Calculated properties

Q: What does r2SCAN give for AuCu₄Si (#12)?
A: The density of states within about 0.4 eV of the Fermi level is 0.325 states/eV per atom.

Task: estimate the HSE06 result for Ca₂CuNiSi₄ (#44).
Answer: density of states within about 0.4 eV of the Fermi level 0.225 states/eV per atom and energy of mixing from CaNiSi2 and CaCuSi2 in the P63/mmc structure -14.17 meV/atom

Q: What does r2SCAN+D3(BJ) give for Nb₃V₂N₅ (#187)?
A: The density of states within about 0.4 eV of the Fermi level is 0.170 states/eV per atom.

Q: What does BLYP give for a neutral Hf interstitial in HfPd9Bi2 (P4/mmm) (24-atom cell)?
A: The density of states within about 0.4 eV of the Fermi level is 0.504 states/eV per atom.

Task: estimate the r2SCAN result for a neutral Nb vacancy (site 1 of 5) in Nb14MoIn (P4/mmm) (32-atom cell).
Answer: density of states within about 0.4 eV of the Fermi level 1.067 states/eV per atom

Q: What does HSE12s+SOC give for SnGeTe (#11)?
A: The density of states within about 0.4 eV of the Fermi level is 0.148 states/eV per atom.

Task: estimate the BEEF-vdW result for MgLu2Ge2 (P4/mbm).
Answer: density of states within about 0.4 eV of the Fermi level 0.292 states/eV per atom

Q: What does HSE06 give for a neutral iridium vacancy (V_{Ir}) in LaIr₃Zn₂ (#191) (36 atoms/cell)?
A: The density of states within about 0.4 eV of the Fermi level is 0.460 states/eV per atom.

Task: estimate the r2SCAN result for neutral niobium on the tantalum site (Nb_{Ta}) (next to 6 P) in Ta₃Nb₃As₂P₄ (#44) (48 atoms/cell).
Answer: density of states within about 0.4 eV of the Fermi level 0.191 states/eV per atom

Q: What does r2SCAN+D3(BJ) give for a sodium substitutional on zirconium (Na_{Zr}) in WC-type ZrTe (6.25% Na-doped)?
A: The density of states within about 0.4 eV of the Fermi level is 0.402 states/eV per atom.

Task: estimate the r2SCAN result for neutral lanthanum on the aluminum site (La_{Al}) in LaGa₃Al (#107) (25 atoms/cell).
Answer: density of states within about 0.4 eV of the Fermi level 0.408 states/eV per atom

Task: estimate the r2SCAN+rVV10 result for a neutral calcium vacancy (V_{Ca}) in Ca₂NiZn₇ (#115) (30 atoms/cell).
Answer: density of states within about 0.4 eV of the Fermi level 0.444 states/eV per atom

Task: estimate the r2SCAN result for WPd₆Zn (#123).
Answer: density of states within about 0.4 eV of the Fermi level 0.420 states/eV per atom

Task: estimate the HISS result for a bismuth substitutional on selenium (Bi_{Se}) (site 1 of 4) in NbWSe₂Te₂ (#8) (6.25% Bi-doped).
Answer: density of states within about 0.4 eV of the Fermi level 0.357 states/eV per atom

Task: estimate the optB86b-vdW+U result for a neutral Cu-on-Ir antisite in IrCuO4 (I41md) (24-atom cell).
Answer: density of states within about 0.4 eV of the Fermi level 0.642 states/eV per atom

Task: estimate the PBEsol+SOC result for PdCuIn₄ (#97).
Answer: density of states within about 0.4 eV of the Fermi level 0.395 states/eV per atom